Within HSE06, Sc2Ti2ReAl3 (I-4m2) is found to have a ΔE$_f$ of -0.45 eV/atom.